First-principles data

amorphous oxide with a metal composition of In:Ga:Zn = 1:4:1, O atom (bonded to 2 In and 2 Ga; 2.70 Å from the defect) at an O vacancy holding one H (charge -1; as H on metal; the missing O was bonded to 1 In and 3 Ga; nearest metals Ga at 1.8 Å, Ga at 2.0 Å, In at 2.5 Å, Ga at 2.5 Å and Ga at 3.1 Å); r²SCAN (remark: such values missed their lab check; a learned potential made the glass; metals trap two of the electrons, and in HSE06 such forms are almost never as stable as charge +1); C_Q (e²qQ/h) of ¹⁷O: -2.90 MHz; asymmetry parameter η of the electric field gradient tensor: 0.87
amorphous In-Ga-Zn oxide (In:Ga:Zn = 1:1:4), In atom (bonded to 6 O; 2.70 Å from the defect) at an O vacancy holding two H (charge +2; as one H on metal and a hydroxyl; the missing O was bonded to 2 In and 2 Zn; nearest metals In at 1.9 Å, Zn at 2.1 Å, Zn at 2.2 Å, Ga at 3.1 Å and In at 3.2 Å); LAK on r2SCAN geometries (remark: such values missed their lab check, which had only other elements; a learned potential made the glass; the sign means little, as η is near 1); indium-115 quadrupolar coupling C_Q: 225 MHz
the reaction Hf(N(CH3)2)(NH3)(Cp)* → Hf(N(CH3)2)(NH2)(Cp)* + H* on Hf/N-terminated HfN(100); harmonic transition-state theory on rev-vdW-DF2 (remark: this method missed its lab check on barriers; the barrier may be too low, as DFT didn't follow the whole path); 200 °C forward rate constant, log10(k/s⁻¹): 9.0; 300 °C forward rate constant, log10(k/s⁻¹): 9.7; 400 °C forward rate constant, log10(k/s⁻¹): 10.3; log10 of the reverse reaction rate per site in s⁻¹ at unit coverages and 300 °C: -7.3
lone H ad-atom on Mo(100); transition-state theory on r2SCAN+rVV10 (remark: this method missed its lab check on barriers; the search for paths was incomplete; the slab's magnetism may be an artefact; the prefactor is assumed, and may be tenfold off); adatom hop rate per path along the second-easiest diffusion direction at 25 °C: 2.1e+08 s⁻¹; adatom hop rate per path along the second-easiest diffusion direction at 100 °C: 2.1e+09 s⁻¹; adatom hop rate per path along the second-easiest diffusion direction at 250 °C: 3.1e+10 s⁻¹; adatom hop rate per path along the second-easiest diffusion direction at 400 °C: 1.5e+11 s⁻¹
a-InGaO (In:Ga = 1:2), O atom (bonded to 1 In and 2 Ga; 3.20 Å from the defect) at an O vacancy (charge 0; the missing O was bonded to 3 Ga; nearest metals Ga at 1.5 Å, Ga at 1.6 Å, Ga at 2.6 Å, In at 3.1 Å and Ga at 3.4 Å); LAK on r2SCAN geometries (remark: such values missed their lab check; a learned potential made the glass); C_Q (e²qQ/h) of ¹⁷O: 4.24 MHz
Ni, nearest-neighbor Mo_Ni–v_Ni pair, ground-state configuration along the migration path; RPBE; site-projected magnetic moment at the solute, μ_solute: -0.2 Bohr magnetons; total magnetization change on defect formation: -4.3 Bohr magnetons
bare Ir(111), C atom (bonded to 3 H and C) of intact adsorbed (1,5-cyclooctadiene)(ethylcyclopentadienyl)iridium, coverage 0.63 per nm²; RPBE ΔSCF on r2SCAN+rVV10 geometries (remark: its lab check passed, but had no case like this; partly dissociated, with a bond stretched by over 18%; a charge-transfer final state, so the main line may lie higher); C 1s core-level binding energy relative to E_F (calibrated against one experimental peak): 284.70 eV
cubic NbN (Fm-3m), under [221] uniaxial tensile stress; r²SCAN (remark: in r2SCAN the structure is unstable, or nearly so, even before it's strained); true axial stress σ_t under 8.8% tensile strain: 13.1 GPa; true axial stress σ_t under 10% tensile strain: 10.3 GPa
vacancy-compensated Ba-doped ZrO2 in the antipolar Pbca structure, 6.25% Ba on cation sites, 3.12% V_O on O sites, lattice-matched to the polar phase's (001) plane under +2% biaxial strain, own minimum-energy orientation, cation disorder from a single Zr30Ba2O62 SQS; GGA-PBEsol (remark: not checked against measurements); pseudocubic lattice parameter, shortest axis: 4.969 Å; intermediate pseudocubic lattice parameter: 5.150 Å; longest pseudocubic lattice parameter: 5.405 Å
MgO, nearest-neighbor B_Mg–Ti_Mg pair, charge +2, spin 1/2, about C1 symmetry, nucleus: O with 1 Ti at 1.97 Å and 4 Mg at 2.03 to 2.12 Å, 1.97 Å from the atom with the most spin; HSE06; ¹⁷O isotropic hyperfine coupling constant: 3.10 MHz; ¹⁷O anisotropic HFCC A_aniso (A∥ = A_iso + 2A_aniso): -0.94 MHz; ¹⁷O quadrupolar coupling constant C_Q: 1.10 MHz; η_Q: 0.27; net unpaired spin inside the atomic Voronoi polyhedron: 0.000 electrons; p-orbital spin population in the atom's PAW sphere: -0.008 electrons
protonolysis reaction SiI3OCH3(g) + HI(g) → SiI4(g) + CH3OH(g); r2SCAN-D4//ωB97X-D3(BJ) (remark: the same calculation in ωB97M-V missed its lab check on activation energies); enthalpy of the singlet transition state relative to the separated reactants at 298 K: 97.3 kJ mol⁻¹
ordered Hf0.5Zr0.5O2 (Pc), nearest-neighbor Al_Hf–F_O pair, polar orthorhombic phase, Hf and Zr in alternate (001) planes, charge -1, spin 1/2, on the O site with 2 Hf and 1 Zr at a mean 2.11 Å, about C1 symmetry, nucleus: Al with 5 O at 1.89 to 2.00 Å and 1 F at 1.93 Å, part of the defect, 4.05 Å from the atom with the most spin; DD-PBE0 on HSE06 geometries (remark: the isotropic part lacks core polarization); isotropic ²⁷Al HFCC: 0.88 MHz; b(²⁷Al) = (A_∥ − A_iso)/2: 0.23 MHz
rutile GeO2 (P42/mnm), Fe on Ge's site, charge 0, spin 1, about D2h symmetry, nucleus: Fe with 6 O at 1.87 to 1.88 Å, part of the defect and with the most spin; PBEsol on HSE06 geometries (remark: transition-metal guests' couplings missed their lab check; the orbital term is left out, and may be large); A_iso(⁵⁷Fe): -15.0 MHz; ⁵⁷Fe dipolar hyperfine parameter A_dip (A∥ = A_iso + 2A_dip): 10.1 MHz
monoclinic HfO2 (P21/c), nearest-neighbor In_Hf–Sc_Hf pair, charge -1, spin 1/2, about C1 symmetry, nucleus: Sc with 7 O at 2.09 to 2.26 Å, part of the defect, 2.1 Å from the atom with the most spin; HSE06 (remark: a lower, rearranged state exists); net unpaired spin inside the atomic Voronoi polyhedron: -0.014 electrons; site-projected net spin of s character (PAW sphere): -0.002 electrons; p-orbital spin population in the atom's PAW sphere: -0.003 electrons; d contribution to the site's PAW-sphere spin magnetisation: -0.014 electrons
hydroxylated α-Al2O3(0001) with a bridging OH density of 15.3 nm⁻², band of the symmetric C-H stretch of CH3 bonded to Al (2 modes per cell) at the reacting site after the step O-SiMe3* + AlMe3 → O-AlMe2* + SiMe4 (earlier: SiMe3(NMe2) binds at O-H and loses NMe2 as HNMe2), computational cell 1.4 nm² in area; r2SCAN+rVV10 (remark: such values missed their lab check in r2SCAN+rVV10; the product may have lower forms); intensity-weighted mean harmonic frequency: 2970 cm⁻¹; Morse estimate of the anharmonic vibrational wave number: 2841 cm⁻¹; harmonic frequency with H replaced by D: 2137 cm⁻¹
reaction Rh(C2H4)2(acac)* → Rh(CH3C(O)CHC(CH2)O)(C2H4)2* + H* on Rh(211) precovered with 7.3 CO per nm², 1.78 nm² cell, acac: acetylacetonate; r2SCAN+rVV10//rev-vdW-DF2 (remark: the same calculation in rev-vdW-DF2 missed its lab check on clean surfaces' barriers; the slab's lower magnetic state isn't used); E_TS − E_IS, with the adsorbed reactant as initial state: 0.32 eV; transition-state energy referenced to the vapour-phase reactant: -1.78 eV
single Ru adatom at a close-packed step on vicinal Pt(100); r2SCAN+rVV10 (remark: this method missed its lab check on metal adatoms; the program warned about an electronic state); step-foot adsorption energy, E_ads = E(slab+atom) − E(slab) − E(atom): -5.906 eV
trigonal Si3N4 (P31c), α-Si3N4-type structure; GGA-PBEsol; a-axis lattice constant: 7.775 Å; cell parameter along the c axis: 5.636 Å; vs observed: a = 7.8 Å (α, hexagonal)
an N dangling bond (backed by two Si) with O in place of the N near the interface of Si3N4 on the polar faces of Al0.25Ga0.75N, 1.8 Å into the amorphous Si3N4 from interface 2, the N face, (000-1), of Al0.25Ga0.75N against Si3N4; r²SCAN (remark: one site in one model; a metastable level in HSE06; a nearby site is lower; a lower state of another sort isn't counted; the defect moves or rebonds away from this site; the same calculation in HSE06 missed its lab check); E_t − E_v (-1/-2), Al0.25Ga0.75N: 1.74 eV
the reaction HiPr-amd* → iPr-amd* + H* on Al/Cu-terminated η2-CuAl(001) (axes b < c < a), HiPr-amd: N,N'-diisopropylacetamidine, iPr-amd: N,N'-diisopropylacetamidinate; optB88-vdW//rev-vdW-DF2 (remark: not checked against measurements); reaction energy at infinite separation of the adsorbed species: -0.46 eV
a Ga vacancy near the interface of pseudomorphic Al0.5Ga0.5N on GaN(0001), 1.6 Å into the Al0.5Ga0.5N from interface 1, the Ga face, (0001), of GaN against Al0.5Ga0.5N, at a site bonded to 4 N, Fermi level at the VBM of GaN, against α-Ga; r²SCAN (remark: one site in one model; a broken-symmetry spin state; not checked against measurements); formation energy, charge state +1: 7.40 eV
clean rutile SnO2(110), ordered monolayer of the sulfonic acid C10H5F17O3S (R-SO3H → RSO3* + H*, R = 1H,1H,2H,2H-perfluorodecyl, H* on a surface anion); BEEF-vdW on rev-vdW-DF2 geometries (remark: not checked against measurements; sensitive to the slab's thickness; a small difference, which magnifies errors); reaction energy per additional molecule as coverage goes from 1.86 to 2.33 nm⁻² (negative if favourable): -3.7 eV; reaction energy per additional molecule as coverage goes from 2.33 to 3.11 nm⁻² (negative if favourable): -1.7 eV
dissociation of Cl from adsorbed SiCl2OC(CH3)(CHC(CH3)(O)), leaving SiClOC(CH3)(CHC(CH3)(O))* with Cl* also adsorbed, on the Co/Si-terminated (110) facet of CoSi2; harmonic transition-state theory on rev-vdW-DF2 (remark: this method missed its lab check on barriers); 200 °C forward rate constant, log10(k/s⁻¹): 10.2; 300 °C forward rate constant, log10(k/s⁻¹): 10.6; 400 °C forward rate constant, log10(k/s⁻¹): 10.9; log10 of the reverse reaction rate per site in s⁻¹ at unit coverages and 300 °C: 10.3
monoclinic P21/c HfO2 co-doped with La (6.25%) and Ta (6.25%) on the cation sublattice, lattice-matched to the polar phase's (001) plane under 0% biaxial strain, own minimum-energy orientation, cation disorder from a single Hf28La2Ta2O64 SQS; GGA-PBEsol (remark: not checked against measurements); relative energy (polar Pca2_1 film = 0): -34.6 meV per formula unit